DFT results

With RPA, on RPBE's structures, we obtain for the (001) facet of Fe<sub>3</sub>Pt<sub>4</sub>Ga (Pmmm, orthorhombic) (sites: 1) a N adsorption energy (RPA) of 0.51 eV, an O adsorption energy (RPA) of 0.67 eV and an E<sub>ads</sub>(N) − E<sub>ads</sub>(O) (RPA) of -0.16 eV.
Calculations on the (001) facet of LaRhIn<sub>5</sub> (P4/mmm, tetragonal) (sites: 1) with RPA, on RPBE's structures yield a N adsorption energy (RPA) of 0.15 eV.